Calculated properties

HfTiNbPd (110) surface (P4mm), 9.2 Å thick layer by HSE (remark: doubtful: it includes the strain energy of another functional's geometry) → surface energy 2.0 J/m2
ordered W$_{0.75}$Mo$_{0.25}$ (100) surface (I4/mmm), 8.9 Å thick layer by HSE12s (remark: doubtful: it includes the strain energy of another functional's geometry) → surface energy 3.8 J/m2
La2Ir (P-3m1), (10-10) surface, 3.6 Å film by HSE (remark: doubtful: it includes the strain energy of another functional's geometry) → surface energy 1.0 J/m2
Mo$_4$GaGeC$_2$ (11$\bar{2}$0) surface (P$\bar{6}$m2), 4.6 Å thick layer by HISS (remark: doubtful: it includes the strain energy of another functional's geometry) → surface energy 2.2 J/m2
Pb2O3 (P21/c), (001) surface, 10.8 Å film by GGA-PBEsol → surface energy 0.7 J/m2
Sc$_4$FeTe (001) surface (C2/c), 10.1 Å thick layer by optB88-vdW (remark: doubtful: it includes the strain energy of another functional's geometry) → surface energy 1.5 J/m2
Ba$_2$CaTaO$_6$ (010) surface (C2/m), 11.9 Å thick layer by WC (remark: doubtful: it includes the strain energy of another functional's geometry) → surface energy 1.0 J/m2
Ta2MoPd (P4/mmm), (110) surface, 6.9 Å film by r2SCAN+SOC → surface energy 2.4 J/m2
BaAg$_2$HfSe$_4$ (001) surface (I222), 12.7 Å thick layer by PET-OMat-S (machine-learned potential) → surface energy 0.1 J/m2
ordered W$_{0.8}$Mo$_{0.2}$ (100) surface (I4/m), 3.5 Å thick layer by HSE (remark: doubtful: it includes the strain energy of another functional's geometry) → surface energy 3.8 J/m2
Ag$_2$GaBO$_4$ (100) surface (I$\bar{4}$), 12.1 Å thick layer by HSE → surface energy 1.1 J/m2
ZrRh$_8$Sb$_2$ (001) surface (Immm), 6.1 Å thick layer by GGA-PBEsol → surface energy 2.0 J/m2
IrPt$_3$ (100) surface (P4/nmm), 5.5 Å thick layer by HSEsol (remark: doubtful: it includes the strain energy of another functional's geometry) → surface energy 2.2 J/m2
Rh$_3$In$_4$ (10$\bar{1}$1) surface (R$\bar{3}$m), 11.5 Å thick layer by r2SCAN+SOC (remark: doubtful: it includes the strain energy of another functional's geometry) → surface energy 1.4 J/m2
MgNiN (110) surface (P4/mmm), 11.0 Å thick layer by PET-OMat-S (machine-learned potential) → surface energy 0.8 J/m2
Ba4SbTe2Cl (I4/mmm), (100) surface, 13.7 Å film by N12 (remark: doubtful: it includes the strain energy of another functional's geometry) → surface energy 0.2 J/m2
YSc$_4$N$_5$ (100) surface (I4/m), 3.6 Å thick layer by PET-MAD-S 1.6+D3(BJ) (machine-learned potential) → surface energy 2.0 J/m2
CaLa$_2$Ni$_4$Ga$_2$ (001) surface (C2/m), 8.0 Å thick layer by DFT-LDA (remark: doubtful: it includes the strain energy of another functional's geometry) → surface energy 1.2 J/m2
ordered Hf$_{0.5}$Zr$_{0.5}$SnS$_4$ (100) surface (I$\bar{4}$m2), 8.3 Å thick layer by HSE → surface energy 0.3 J/m2
CaMgGe (P4/nmm), (001) surface, 14.6 Å film by r²SCAN → surface energy 0.6 J/m2
MoFe$_2$Pt$_3$ (110) surface (P4/mmm), 3.8 Å thick layer by PET-OMat-S (machine-learned potential) → surface energy 2.2 J/m2
YSc$_5$P$_6$ (010) surface (C2/m), 5.6 Å thick layer by r²SCAN → surface energy 1.8 J/m2
Sr$_8$Ag (100) surface (I4/mmm), 13.7 Å thick layer by MACE-MPA-0 (machine-learned potential) → surface energy 0.2 J/m2
MgZn2S3 (Imm2), (010) surface, 5.8 Å film by HSE → surface energy 0.5 J/m2